Computed values

rev-vdW-DF2 predicts that Hf$_{3}$SSe$_{2}$Te$_{3}$ (R3) has a ΔE$_{f}$ of -1.14 eV/atom.
SOGGA predicts that MoW3Sb6 (Cm) has a ΔE$_{f}$ of 0.13 eV/atom.
WC predicts that Sc4Li2Al3Ga (Amm2) (remark: doubtful: it includes the strain energy of another functional's geometry) has a ΔE$_{f}$ of -0.29 eV/atom.
HSE predicts that AgCa$_{2}$ScTe$_{4}$ (P2/m) has a ΔE$_{f}$ of -1.33 eV/atom.
r²SCAN predicts that BaO$_{9}$Pb$_{2}$Zr$_{3}$ (C2) has a ΔE$_{f}$ of -3.05 eV/atom.
r²SCAN predicts that Cl$_{4}$I$_{2}$K$_{2}$Mn (I4/mmm) has a ΔE$_{f}$ of -1.51 eV/atom.
GGA-PBEsol gives CaP$_{2}$Pd$_{4}$ (P4$_{2}$/mnm) a ΔE$_{f}$ of -0.80 eV/atom.
HSE gives AlMg$_{4}$Pt$_{5}$ (P4/mmm) (remark: doubtful: it includes the strain energy of another functional's geometry) a ΔE$_{f}$ of -1.04 eV/atom.
r²SCAN predicts that C$_{2}$GeNb$_{4}$Sb (P$\bar{6}$m2) has a ΔE$_{f}$ of -0.56 eV/atom.
SevenNet-0 (machine-learned potential) gives IrO$_{6}$PtSn (Cm) (remark: doubtful: it includes the strain energy of another functional's geometry) a ΔE$_{f}$ of -0.84 eV/atom.
PET-OMAD-S (machine-learned potential) gives Au$_{2}$CaMg (P4/mmm) a ΔE$_{f}$ of -0.66 eV/atom.
r²SCAN predicts that Ba2Ir3O8 (C2/m) has a ΔE$_{f}$ of -1.57 eV/atom.
r2SCAN+D3(BJ)-ATM+SOC predicts that Ag$_{2}$Cl$_{6}$Rh (R$\bar{3}$) has a ΔE$_{f}$ of -0.73 eV/atom.
r²SCAN predicts that AlCo$_{8}$NbTi$_{2}$ (Fmmm) has a ΔE$_{f}$ of -0.15 eV/atom.
optB86b-vdW predicts that VCr2Mn (I4/mmm) (remark: doubtful: it includes the strain energy of another functional's geometry) has a ΔE$_{f}$ of -0.11 eV/atom.
PET-OMat-S+D3(BJ) (machine-learned potential) gives ordered SnS$_{0.25}$Se$_{1.75}$ (Cm) a ΔE$_{f}$ of -0.40 eV/atom.
PBEsol+D3(BJ) gives AlBaGa (P$\bar{6}$m2) (remark: doubtful: it includes the strain energy of another functional's geometry) a ΔE$_{f}$ of -0.30 eV/atom.
HSE gives Cs$_{2}$O$_{4}$U (I4/mmm) a ΔE$_{f}$ of -2.75 eV/atom. Experiment gives Cs2O4U (I4/mmm) a formation enthalpy of -2.843 eV/atom.
r2SCAN+D3(BJ) gives a sheet of WMo2S3Te3 (Cm) (1 layer) a ΔE$_{f}$ of -0.47 eV/atom.
HSE predicts that Ge$_{2}$HfO$_{7}$Sn (C2) has a ΔE$_{f}$ of -2.09 eV/atom.
GGA-PBEsol predicts that C$_{3}$Si$_{2}$Ta (P3m1) has a ΔE$_{f}$ of 0.47 eV/atom.
r²SCAN gives As$_{2}$Ga$_{6}$NSb$_{3}$ (Pm) a ΔE$_{f}$ of -0.13 eV/atom.
GGA-PBEsol gives Fe$_{2}$PdPt (P4/mmm) a ΔE$_{f}$ of -0.12 eV/atom.
r²SCAN predicts that Sn2Ge3C (P3m1) has a ΔE$_{f}$ of 0.41 eV/atom.